Simulation summary

Hf0.5Zr0.5O2 (Pca2₁) doped with Ce at 18.8% of the cation sublattice (stress-free, one quasi-random Hf13Zr13Ce6O64 cell) was studied in r²SCAN+rVV10 (remark: not checked against measurements), where its mean optical permittivity equals 5.29. Within r2SCAN, an In atom (neighbours O at 1.99, 2.02, 2.10 and 2.10 Å; nearest metal Zn at 3.17 Å; 3.18 Å from the defect) at interstitial H (charge 0; as H on metal; nearest metals Zn at 1.7 Å, Zn at 2.8 Å, Ga at 2.9 Å, In at 3.2 Å and In at 3.3 Å) in amorphous In-Ga-Zn oxide (In:Ga:Zn = 2:1:2) (remark: a learned potential made the glass; the structure isn't a minimum in HSE06; this method's Ga and In couplings were 30 to 70% too small in two measured radicals; the isotropic part lacks core polarization; this form is never the stable one in HSE06) is found to have an isotropic ¹¹⁵In hyperfine coupling of -20.1 MHz, a principal ¹¹⁵In hyperfine value (smallest in size) of -19.1 MHz, a principal ¹¹⁵In hyperfine value (middle in size) of -20.0 MHz and a principal ¹¹⁵In hyperfine value (largest in size) of -21.2 MHz. A surface O atom (bonded to H and 2 Hf, and to Hf of the adsorbate; 0.2 Å above the adsorbate-free surface's top heavy atom) beside the adsorbed product of the step O-Hf(NEtMe)3* + H2O → O-Hf(NEtMe)2(OH)* + HNEtMe (earlier: Hf(NEtMe)4 binds at O-H and loses NEtMe as HNEtMe) on hydroxylated monoclinic HfO2 (001) facet with 7.6 μ-OH groups per nm² (coverage 0.95 per nm²) was studied in r²SCAN on r²SCAN+rVV10 geometries (remark: the product may have lower forms), where its Bader charge of O (ground state) equals -1.37 e and its Bader charge of O (with the core hole, counting its charge) equals -0.86 e. Within rev-vdW-DF2, CH3C(C)C(C)CH(ads) → CH3CC(ads) + CHCC(ads) on Ru(10-11) (remark: this method missed its lab check) is found to have an activation barrier from the adsorbed reactant of 0.82 eV. 1/3[1-100](0001) slip in hexagonal AlN (P6_3mc) (in the glide set) was studied in r2SCAN, where its slip vector length equals 1.794 Å. The reaction H(g) → H(surface) on bare Cu(111) following hydrogen adsorption, 4.6 × 10¹⁴ cm⁻² H added (0.66 nm² cell) was studied in RPBE//r²SCAN+rVV10 (remark: r2SCAN+rVV10 missed its lab check), where its mean reaction energy (from zero up to this coverage) equals -2.36 eV. In in place of Al at the 180° domain wall on (10-10) in wurtzite AlN (the zigzag inversion boundary IDB*, charge 0, one defect per 93 Å² of wall) was studied in r²SCAN+rVV10 (remark: not checked against measurements), where its binding energy to the wall (positive if they attract) equals 0.007 eV and its size of its energy difference between the two domains equals 0.000 eV. gaseous SiPh(OMe)3 (name: trimethoxy(phenyl)silane) was studied in binary-encounter-Bethe (BEB) theory on Hartree-Fock orbitals with an ωB97M-V threshold (remark: not checked against measurements), where its electron-impact ionization rate coefficient (Maxwellian electrons, kT = 2 eV) equals 6e-16 m³/s, its electron-impact ionization rate coefficient (Maxwellian electrons, kT = 3 eV) equals 4.7e-15 m³/s, its electron-impact ionization rate coefficient (Maxwellian electrons, kT = 5 eV) equals 3.1e-14 m³/s and its electron-impact ionization rate coefficient (Maxwellian electrons, kT = 10 eV) equals 1.7e-13 m³/s. CH3CH(CH2)CH3 adsorbed on Al/Co-terminated CoAl(110) (0.91 nm² cell) was studied in rev-vdW-DF2, where its work function (4.4 per nm²) equals 3.54 eV, its mean Bader charge per adsorbate (4.4 per nm²) equals -0.67 e, its work function (5.5 per nm²) equals 3.66 eV and its mean Bader charge per adsorbate (5.5 per nm²) equals -0.50 e. Within rev-vdW-DF2 with HSE06 band edges, an O_F center in α-CaF2 (with the pure elements as reservoirs) (remark: not checked against measurements) is found to have a formation energy with Fermi level in mid gap of 3.44 eV and a most stable charge with Fermi level in mid gap of -1 e. Within PBEsol, monoclinic P21/c ZrO2 with 6.25% cation-site Al doping and 1.56% of O sites vacant for charge compensation (clamped to the polar phase's (001) plane at -2% biaxial strain, in its own lowest orientation, one quasi-random Zr30Al2O63 cell) (remark: not checked against measurements) is found to have a shortest edge of the pseudocubic cell of 4.933 Å, a middle edge of the pseudocubic cell of 5.136 Å and a longest edge of the pseudocubic cell of 5.361 Å. Within transition-state theory on HSE06-D3(BJ)//r²SCAN+rVV10 with a ωB97M-V cluster correction, the etch step (*Si)3Si• + HCl(g) → (*Si)3SiCl + H(g) (the dangling bond taking Cl from HCl) on Si(111) with one F bonded to every outermost Si atom (1.15 nm² cell) (remark: r2SCAN+rVV10 missed its lab check on barriers; semilocal DFT tends to lower or remove radicals' barriers) is found to have a log10 of the rate of crossing the barrier in s⁻¹ (from the gas at 1 Torr, per free site, 25 °C) of -8.5, a log10 of the rate of crossing the barrier in s⁻¹ (from the gas at 1 Torr, per free site, 250 °C) of -3.1, a log10 of the rate of crossing the barrier in s⁻¹ (from the gas at 1 Torr, per free site, 600 °C) of 0.0, a log10 of the rate constant of crossing the barrier in s⁻¹ (from the adsorbed state, 25 °C) of -3.2 and a log10 of the rate constant of crossing the barrier in s⁻¹ (from the adsorbed state, 250 °C) of 3.6. One impact of a neutral 42 eV Ar atom on (0001) facet of a graphite crystal (incident along the normal, on a line that passes 0.70 Å from C at the top and 0.72 Å from C at the top, slab at 0 K, depths below the host's highest atom, negative above it) was studied in r²SCAN molecular dynamics (remark: one trajectory, not a mean), where its gain in potential energy (at 171.7 fs) equals 13.38 eV and its gain in potential energy (at 254.2 fs) equals 12.46 eV. HfO2 in the tetragonal P42/nmc structure with Al replacing 12.5% of the cations, charge-balanced by vacancies on 3.12% of the O sites (clamped to the polar phase's (111) plane at -2% biaxial strain, in its own lowest orientation, one quasi-random Hf28Al4O62 cell) was studied in r²SCAN+rVV10 (remark: the tetragonal cell is distorted, and is tetragonal only on average), where its volume per cation site equals 32.38 Å³ and its mean in-plane stress (positive if tensile) equals -4.2 GPa. An O atom (bonded to 3 In and 1 Ga; 3.45 Å from the defect) at interstitial H (charge +1; as a hydroxyl; nearest metals Zn at 2.4 Å, Ga at 2.4 Å, In at 2.4 Å, Ga at 2.8 Å and In at 2.8 Å) in amorphous mixed oxide of indium, gallium and zinc in the atomic proportions 1:2:1 was studied in LAK on r²SCAN geometries (remark: such values missed their lab check; a learned potential made the glass), where its quadrupole coupling C_Q of ¹⁷O equals 1.46 MHz. polar orthorhombic (Pca21) ZrO2 with Sc on 6.25% of the cation sites and compensating vacancies on 1.56% of the O sites (clamped to the polar phase's (001) plane at 0% biaxial strain, in its own lowest orientation, one quasi-random Zr30Sc2O63 cell) was studied in PBEsol (remark: not checked against measurements), where its energy relative to the polar Pca21 film equals 0.0 meV per formula unit. An In atom (bonded to 4 O at 2.04 to 2.12 Å) in amorphous mixed oxide of indium, gallium and zinc in the atomic proportions 4:2:3 (defect-free, quenched sample 2) was studied in r2SCAN (remark: such values missed their lab check, which had only other elements; a learned potential made the glass), where its quadrupole coupling C_Q of ¹¹⁵In equals -262 MHz and its field-gradient asymmetry η equals 0.53. the gas-phase reaction SiCl3(NHEt) → SiHCl3 + HN=CHMe was studied in ωB97M(2)//PBE0-D3(BJ) (remark: not checked against measurements), where its activation enthalpy at 298 K (one step) equals 303.2 kJ/mol. Within r²SCAN+rVV10, Ag single atom + V_S(top) + V_S(bottom), nearest pair, in free-standing 1T-ZrS2 monolayer (remark: this method missed its lab check; the empty opening is metastable) is found to have a binding energy (at its deepest site, against the free atom, positive if bound) of 2.94 eV, an energy relative to the free atom (at the transition state for passing through) of -1.58 eV, an energy relative to bulk Ag (at its deepest site) of 0.22 eV, an energy relative to bulk Ag (at the transition state for passing through) of 1.59 eV, an energy relative to an adatom on the pristine sheet (at its deepest site) of -1.21 eV and an energy relative to an adatom on the pristine sheet (at the transition state for passing through) of 0.15 eV. The etch step (*O)3Si(CH3) + HF(g) → (*O)2SiF(CH3) + *OH (HF breaking the Si-O back bond) on amorphous SiO2 surface bearing 4.1 Si-CH3 groups per square nanometer (at the Si that starts bonded to O at 1.62, O at 1.64, O at 1.67 and C at 1.85 Å, whose 1.62 Å bond breaks, 1.45 nm² cell) was studied in RPBE//r²SCAN+rVV10 (remark: r2SCAN+rVV10 missed its lab check on barriers; may include the release of crowding strain; one patch of a glass that a learned potential made; one site of one small amorphous model), where its activation barrier (from the adsorbed state) equals 1.23 eV, its transition-state energy (relative to the separated reactants) equals 1.05 eV and its reverse barrier equals 1.08 eV. Interstitial Si in Ni2Si (Pnma) was studied in RPBE (remark: the same calculation in r2SCAN missed its lab check on diffusion in compounds; its lowest form is Si on Ni's site plus Ni interstitial), where its migration barrier (along c) equals 0.79 eV, its activation energy of diffusion, formation plus migration (along c, stoichiometric crystal at 300 °C) equals 4.62 eV and its saddle-point energy relative to the unreconstructed defect (along c) equals 0.36 eV. the product complex of the gas-phase reaction MoF6 + Si(NH2)4 → Mo(NH2)F5 + SiF(NH2)3 (singlet; second reactant: a molecular model of an amino group; surface modeled: silicon nitride) was studied in ωB97M-V//ωB97X-D3(BJ) (remark: not checked against measurements), where its enthalpy at 298 K relative to the separated reactants equals -106.0 kJ/mol. the polar dissociation of an isolated SeHF molecule to SeF⁺ and H⁻ by electron impact was studied in ωB97M-V//ωB97X-D3(BJ) (remark: not checked against measurements), where its thermochemical threshold energy at 0 K equals 12.06 eV. atomic Cl adsorbed on Sc/Si-terminated ScSi(010) (axes c < a < b) was studied in detailed balance with unit sticking on r²SCAN+rVV10//rev-vdW-DF2 (remark: the same calculation in rev-vdW-DF2 missed its lab check on binding energies; the program warned about an electronic state), where its log10 of the desorption rate constant in s⁻¹ (200 °C) equals -38.2, its log10 of the desorption rate constant in s⁻¹ (300 °C) equals -29.1 and its log10 of the desorption rate constant in s⁻¹ (400 °C) equals -22.7. the gas-phase dissociative electron attachment e⁻ + NbCl4(SMe) → NbCl4 + SMe⁻ was studied in r²SCAN-D4//ωB97X-D3(BJ) (remark: not checked against measurements), where its thermochemical threshold energy at 0 K equals 0.51 eV. β-Ga2O3 (space group C2/m) doped with 9.5×10²⁰ cm⁻³ Sn substituting for 2.5% of the Ga (periodic array of neutral dopants, site beside 6 O, at the undoped r2SCAN lattice, no spin-orbit coupling) was studied in HSE06 on r²SCAN geometries (remark: this method missed its lab check), where its theoretical change in the band gap (undoped host with as many electrons in jellium) equals -0.108 eV, its rise of the absorption edge (undoped host with as many electrons in jellium) equals 0.978 eV, its optical effective mass (undoped host with as many electrons in jellium) equals 0.404 m_e and its unscreened plasma energy (undoped host with as many electrons in jellium) equals 1.80 eV. Within binary-encounter-Bethe (BEB) theory on Hartree-Fock orbitals with an ωB97M-V threshold, gaseous WClBr4 (name: tetrabromochlorotungsten) (remark: not checked against measurements; its ionization threshold is unsure; Hartree-Fock's electronic state may differ from DFT's) is found to have a total electron-impact ionization cross section at 70 eV of 22.3 Å², a total electron-impact ionization cross section at 100 eV of 21.1 Å², a total electron-impact ionization cross section at 200 eV of 16.1 Å², a total electron-impact ionization cross section at 500 eV of 9.12 Å² and a total electron-impact ionization cross section at 1000 eV of 5.46 Å². Within PBEsol ΔSCF on r²SCAN+rVV10 geometries, a Cl atom (bonded to Si, and to Zn of the surface) of intact adsorbed Si2Cl6 on amorphous InGaZnO4 with 6.9 OH per nm² (coverage 0.86 per nm²) (remark: its lab check passed, but had no case like this; one small patch, and a learned potential made the glass; the surface is metastable, as it has a lower form; at best metastable, as a reacted form is lower; a bond of the surface opens) is found to have a core-level Cl 2p3/2 binding energy (from the vacuum level of the adsorbate-free surface, calibrated to one measured line) of 203.67 eV. Within ωB97M-V//ωB97X-D3(BJ), the exchange reaction IrCl3(g) + Zn(C2H5)2(g) → Ir(C2H5)Cl2(g) + Zn(C2H5)Cl(g) (remark: not checked against measurements; a species has a lower, rearranged form; strong spin-orbit coupling is left out) is found to have a reaction enthalpy at 298 K of -179.3 kJ/mol, a Gibbs energy of reaction at 100 °C and 1 bar of -179.0 kJ/mol, a Gibbs energy of reaction at 200 °C and 1 bar of -179.1 kJ/mol, a Gibbs energy of reaction at 300 °C and 1 bar of -179.2 kJ/mol and a Gibbs energy of reaction at 400 °C and 1 bar of -179.3 kJ/mol. Within r²SCAN+rVV10, a free-standing (11-20) film of 10 cation layers cut from wurtzite (P63mc) ZnO (with 1 × (O replaced by 2 F) on each face per 29 Å² cell) (remark: not checked against measurements) is found to have an effective coordination number in cation layer 1 (counted from the surface, mean of both faces) of 3.4, an effective coordination number in cation layer 2 (counted from the surface, mean of both faces) of 4.0, an effective coordination number in cation layer 3 (counted from the surface, mean of both faces) of 4.0, an effective coordination number in cation layer 4 (counted from the surface, mean of both faces) of 4.0 and an effective coordination number in cation layer 5 (counted from the surface, mean of both faces) of 4.0. A Ga atom (bonded to 5 O; to 4 O without the defect; 3.55 Å from the defect) at an O vacancy holding one H (charge -1; as H on metal; the missing O was bonded to 3 Ga; nearest metals Ga at 1.3 Å, Ga at 1.6 Å, Ga at 2.6 Å, Ga at 3.5 Å and Ga at 3.5 Å) in amorphous form of Ga2O3 was studied in r2SCAN (remark: such values missed their lab check; a learned potential made the glass; metals trap two of the electrons, and in HSE06 such forms are almost never as stable as charge +1), where its quadrupole coupling C_Q of ⁷¹Ga equals 31.5 MHz and its field-gradient asymmetry η equals 0.29. Within PBE0-D3(BJ)/SMD//B3LYP-D4, the aqueous cleavage of the Si-Si bond of SiF-Si at a corner of a ten-atom cage cut from silicon and capped with H, as on a (111) face (a cluster model of silicon) by F⁻ (3 further explicit waters, etchant at 1 mol/L, associative path) (remark: this method missed its lab check) is found to have a Gibbs energy of the reactant complex relative to the separated reactants (25 °C) of 35.9 kJ/mol, a Gibbs energy of the first intermediate relative to the separated reactants (adduct, 25 °C) of 30.7 kJ/mol, a Gibbs energy of the second intermediate relative to the separated reactants (with the bond broken and a new group on the center, 25 °C) of 67.5 kJ/mol, a Gibbs energy of the third intermediate relative to the separated reactants (with the bond broken and a new group on the center, 25 °C) of 77.9 kJ/mol, a Gibbs energy of the fourth transition state relative to the separated reactants (H transfer, 25 °C) of 75.6 kJ/mol and a Gibbs energy of the product complex relative to the separated reactants (25 °C) of -38.3 kJ/mol.